DFT results

r2SCAN+U predicts that TiV2O5 (space group Cc) has a magnetic moment of 0.0 μB per atom.
r²SCAN predicts that LuZrCo2 (space group Fm-3m) has a magnetic moment of 0.3 μB per atom.
r²SCAN predicts that NbFeB2 (space group Pnma) has a magnetic moment of 0.0 μB per atom.
r²SCAN predicts that La2GaP (space group Cmcm) has a magnetic moment of 0.0 μB per atom.
HSE predicts that BaOs2O6 (space group P-31m) has a magnetic moment of 0.0 μB per atom.
r2SCAN+rVV10 gives MgGeBi2 (space group R-3m) a magnetic moment of 0.0 μB per atom.
r²SCAN gives VCrAl4 (space group C2) a magnetic moment of 0.0 μB per atom.
r²SCAN gives Ca2MnAl3 (space group C2) a magnetic moment of 0.0 μB per atom.
r²SCAN predicts that Ti15CrC16 (space group Im-3m) has a magnetic moment of 0.0 μB per atom.
r2SCAN+U predicts that FeVO4 (space group Pc) has a magnetic moment of 0.0 μB per atom.
r2SCAN+rVV10 gives Y2Mn2Te5 (space group R-3m) a magnetic moment of 0.0 μB per atom.
r²SCAN gives MoCoPt2 (space group P63/mmc) a magnetic moment of 0.0 μB per atom.
r²SCAN gives Ta2Cr4SiC4P (space group Pmma) (remark: the magnetic order is undecided) a magnetic moment of 0.6 μB per atom.
r2SCAN+rVV10 gives ScInSe3 (space group P2_1/m) a magnetic moment of 0.0 μB per atom.
r2SCAN+rVV10 predicts that CuCo(SCN)4 (space group P2/m) (remark: the magnetic order is undecided) has a magnetic moment of 0.1 μB per atom.
r²SCAN gives VNi2 (space group Cmcm) a magnetic moment of 0.0 μB per atom.
r2SCAN+rVV10 gives Co2FeRuS5 (space group I-4) a magnetic moment of 0.1 μB per atom.
r2SCAN+U gives Cu3Cd2Mn3Tc8O24 (space group Pm-3) (remark: the magnetic order is undecided) a magnetic moment of 0.1 μB per atom.
r2SCAN+rVV10 gives NbTeF2 (space group P4/mmm) a magnetic moment of 0.0 μB per atom.
r²SCAN predicts that Ag12Au4Te7Se (space group R32) has a magnetic moment of 0.0 μB per atom.
rev-vdW-DF2 gives chalcopyrite MgGeAs2 a magnetic moment of 0.0 μB per atom.
r2SCAN+U predicts that Li3MnO2F2 (space group Cc) has a magnetic moment of 0.0 μB per atom.
r2SCAN+U gives CoRh3O6 (space group C2/m) a magnetic moment of 0.4 μB per atom.
r²SCAN gives MgFeCu2 (space group P1) (remark: the magnetic order is undecided) a magnetic moment of 0.7 μB per atom.
r2SCAN+rVV10 gives Pb3Cu3(PO4)4 (space group C2/c) (remark: the magnetic order is undecided) a magnetic moment of 0.0 μB per atom.
r²SCAN predicts that AlTi3N5 (space group Cm) has a magnetic moment of 0.0 μB per atom.
r²SCAN gives GeSeS2 (space group P-1) a magnetic moment of 0.0 μB per atom.
r²SCAN predicts that Sr3HfO5 (space group Pnma) has a magnetic moment of 0.0 μB per atom.
r2SCAN+rVV10 gives V2FeCo (space group Fm-3m) a magnetic moment of 0.7 μB per atom.
r²SCAN predicts that VCr3Ni3 (space group Pm) (remark: the magnetic order is undecided) has a magnetic moment of 0.1 μB per atom.
r²SCAN predicts that Ni9N (space group Cmmm) (remark: the magnetic order is undecided) has a magnetic moment of 0.6 μB per atom.
r2SCAN+U gives Mn3B7O13I (space group F-43c) a magnetic moment of 0.0 μB per atom.